DFT results

PBEsol gives HgSbAs [R3m] an enthalpy of formation of 0.07 eV/atom.
r²SCAN predicts that Nb4CrN5 [I4/m] has an enthalpy of formation of -1.08 eV/atom.
SevenNet-l3i5 (machine-learned potential) predicts that TiIrCoGe [I-4m2] has an enthalpy of formation of -0.58 eV/atom.
r²SCAN gives K3In2Br5 [I4/mmm] an enthalpy of formation of -1.57 eV/atom.